Computed values

DD-r2SCANH run on ordered Mg0.5Cd0.5S0.25Se0.75 (space group P3m1) finished: calculated energy band gap = 2.94 eV